Computed values

| compound | space group | functional | remark | energy of mixing from CdZn4O5 and CdMg4O5 in the I-4 structure [meV/atom] |
|---|---|---|---|---|
| monoclinic CdMg2Zn2O5 | #5 | Hartree-Fock | doubtful: it includes the strain energy of another functional's geometry | -4.101 |